Simulation summary

clean Cu(111) surface after addition of 13.7 S/nm², recoil ejection of S from the surface, sulfur at the very top of the slab, attached through 4 S–Cu bonds, recoiling perpendicularly outward, 0 K, 0.66 nm² cell by r²SCAN → average S-Cu bond length to the surface before the kick 2.23 Å, Bader effective charge of the struck sulfur atom before momentum transfer -0.69 e, mean Bader charge on the bonded Cu neighbors before the kick 0.38 e